Computed values

Within scalar-relativistic r²SCAN, an isolated pair of neutral Sn and Ir atoms (lowest electronic state found, the interaction energy over the bare nuclei's repulsion) (remark: not checked against measurements) is found to have an interatomic screening function at 0.9 Å separation of 0.00776 and an interatomic screening function at 1 Å separation of 0.00545.
polar orthorhombic (Pca21) ZrO2 with Al on 6.25% of the cation sites, Ce on 3.12% of the cation sites and compensating vacancies on 1.56% of the O sites (stress-free, one quasi-random Zr29Al2CeO63 cell, single domain, axis 1 the long one and 3 along the polarization as counted from fluorite) was studied in r²SCAN (remark: not checked against measurements), where its elastic modulus C11 equals 309 GPa, its elastic modulus C22 equals 375 GPa, its elastic modulus C33 equals 369 GPa, its elastic modulus C23 equals 128 GPa, its elastic modulus C13 equals 100 GPa and its elastic modulus C12 equals 126 GPa.